Hf3V–Al2O3 interface by r²SCAN (remark: a learned potential made the glass) → electrode work function (WF) after interface cleavage 3.53 eV, unrelaxed Wad 4.25 J/m^2
TiSi2(010) (Fddd)/β-BeO2H2(001) interface, lattice match 3 by r²SCAN+rVV10 with HSE06 band edges (remark: this method failed a lab check: a barrier's change between two metals on one substrate) → n-type SBH 2.24 eV, p-type SBH 5.36 eV
4H-CdBr2(0001) grown on tetragonal CuInSe2(101) by r²SCAN+rVV10 → work per unit area to separate the interface into two free surfaces 0.167 J/m^2, closest atomic contact across the interface 3.47 Å, interface dipole barrier -0.0278 eV
orthorhombic AlGaN2(010) [wurtzite (10-10)] grown on tetragonal MgF2(110) by r²SCAN+rVV10 → work per unit area to separate the interface into two free surfaces 1.05 J/m^2, closest atomic contact across the interface 1.93 Å, interface dipole barrier -0.206 eV
tetragonal CdZnTe2(001) [zincblende (100)]/cubic Si(100), lattice match 2 by r²SCAN+rVV10 with HSE06 band edges → VBO (film − the substrate) -0.496 eV, CBO (film − the substrate) -0.0820 eV
cubic ScPtSb(100) grown on tetragonal Ca4Sb2O(001) by r²SCAN+rVV10 → work per unit area to separate the interface into two free surfaces 1.53 J/m^2, closest atomic contact across the interface 3.00 Å, interface dipole barrier 1.42 eV
orthorhombic LiC(011) grown on monoclinic BiVO4(010) by r²SCAN+rVV10 → work per unit area to separate the interface into two free surfaces 0.777 J/m^2, closest atomic contact across the interface 1.89 Å, interface dipole barrier -1.25 eV
junction between Al0.1875Ga0.8125N and Al0.8125Ga0.1875N, strained to AlN (0001) by HSE06+SOC → CBO (second layer − the first layer) 0.840 eV, computed Eg(first layer) 3.69 eV, computed Eg(second layer) 5.18 eV